First-principles data

* Pca2_1 ZrO₂ (100) slab in vacuum (4 cation layers), polar axis c, bare: r2SCAN+rVV10 (remark: not checked against measurements; it may have no barrier to the lower form; only metastable) interplanar spacing of cation planes 1 and 2, indexed from the surface with the higher vacuum energy level 2.559 angstrom, interplanar spacing of cation planes 2 and 3, indexed from the surface with the higher vacuum energy level 2.665 angstrom, interplanar spacing of cation planes 3 and 4, indexed from the surface with the higher vacuum energy level 2.671 angstrom
* unsupported 5-cation-layer Hf₀.₅Zr₀.₅O₂ (010) slab cleaved from the monoclinic P21/c phase, Hf and Zr in alternate planes, bare: r2SCAN+rVV10 (remark: not checked against measurements; it may have no barrier to the lower form; only metastable) interplanar spacing of cation planes 1 and 2, indexed from the surface with the higher vacuum energy level 2.398 angstrom, interplanar spacing of cation planes 2 and 3, indexed from the surface with the higher vacuum energy level 2.646 angstrom, interplanar spacing of cation planes 3 and 4, indexed from the surface with the higher vacuum energy level 2.609 angstrom, interplanar spacing of cation planes 4 and 5, indexed from the surface with the higher vacuum energy level 2.611 angstrom
* isolated HfO₂(110) slab of 5 cation layers cleaved from the bulk polar orthorhombic Pmn21 phase, indexed on a 3.4 × 5.1 × 3.8 Å cell, bare: r2SCAN+rVV10 (remark: not checked against measurements) cation-plane spacing d(1–2), numbered from the outermost plane, mean of top and bottom 2.804 angstrom, cation-plane spacing d(2–3), numbered from the outermost plane, mean of top and bottom 2.841 angstrom